DFT results

Formula & Space group & Case & Functional & Result \\
\hline
Ir2CoNi & I4/mmm & - & DFT-HSE06 & density of states within about 0.4 eV of the Fermi level 0.448 states/eV per atom; spin polarisation near the Fermi level -25.31 %; largest spin moment on one atom 2.401 μB \\
CoNi$_{3}$CuAl$_{5}$ & P4mm & neutral point defect $\mathrm{Ni_{Cu}}$, 40-atom supercell & DFT-r2SCAN & density of states within about 0.4 eV of the Fermi level 0.368 states/eV per atom; spin polarisation near the Fermi level 1.74 %; net spin moment of the cell 2.777 μB; largest spin moment on one atom 0.793 μB \\
Y$_{3}$PtPd$_{2}$Sn$_{3}$ & P31m & - & WC & density of states within about 0.4 eV of the Fermi level 0.397 states/eV per atom \\
Ca$_{2}$Zn$_{7}$Al & P$\bar{4}$m2 & point defect $\mathrm{La_{Ca}}$, 1/8 substitution & rev-vdW-DF2 & density of states within about 0.4 eV of the Fermi level 0.441 states/eV per atom \\